First-principles data

PBEsol ΔSCF on r2SCAN+rVV10 geometries predicts that a surface Hf atom (bonded to 3 O and 4 F, and to O of the adsorbate; 2.2 Å below the adsorbate-free surface's top heavy atom) beside intact adsorbed Mo(CO)6 on F-terminated m-HfO2(-111) (18.3 F nm⁻²) (0.76 nm⁻² coverage) (remark: its lab check passed, but had no case like this; the surface is metastable, as it has a lower form; a bond of the surface opens; less sure, as electrons probably drifted into a level that the hole pulls down; less sure for a transition metal in a compound) has an E_B(Hf 4f7/2) − E_B(substrate Hf 4f7/2) of 0.92 eV.
r2SCAN ΔSCF on r2SCAN+rVV10 geometries gives a Hf atom (in C6H20HfN3O3Zr; bonded to 3 O, and to 2 O of the surface) of the adsorbed product of the step Hf-O-H* + Zr(NMe2)4 → Hf-O-Zr(NMe2)3* + HNMe2 (earlier: HfCl4 binds at O-H and loses Cl as HCl, then H2O replaces the grafted group's Cl with OH, releasing HCl (three times)) on low-cristobalite SiO2 (101) facet terminated by single silanols at 4.9/nm² (0.61 nm⁻² coverage) (remark: not checked against measurements; the product may have lower forms; less sure, as electrons probably drifted into a level that the hole pulls down; less sure for a transition metal in a compound) a Hf 4f7/2 chemical shift referenced to the hafnium atom bonded to 4 Cl in the free HfCl4 molecule of -1.84 eV and a final-state component ΔE_final of the Hf 4f7/2 shift from Hf bonded to 4 Cl in HfCl4 gas of -0.42 eV.
PBEsol ΔSCF on r2SCAN+rVV10 geometries predicts that a Hf atom (bonded to 4 O, and to 2 N of the surface) of intact adsorbed Hf(OMe)4 on a-Si3N4 surface at coverages of 4.3 nm⁻² for NH2 and 4.3 nm⁻² for NH (0.86 nm⁻² coverage) (remark: not checked against measurements; one small patch, and a learned potential made the glass; the surface is metastable, as it has a lower form; less sure for a transition metal in a compound) has a core-level Hf 4f7/2 binding-energy shift (relative to Hf bonded to 4 O in gaseous Hf(OMe)4) of -1.19 eV.
PBEsol ΔSCF on r2SCAN+rVV10 geometries gives a Hf atom (in F4Hf; bonded to 4 F, and to Cl of the surface) of reacted HfF4 (turned into ClF4Hf (with Cl from the slab, on Si)) on Si(100)-(2×1), with one Cl on each dimer atom (coverage 0.85 per nm²) (remark: not checked against measurements; other products may be lower; less sure, as electrons probably drifted into a level that the hole pulls down; less sure for a transition metal in a compound) a Hf 4f7/2 chemical shift referenced to the hafnium atom bonded to 4 F in the free HfF4 molecule of -2.35 eV.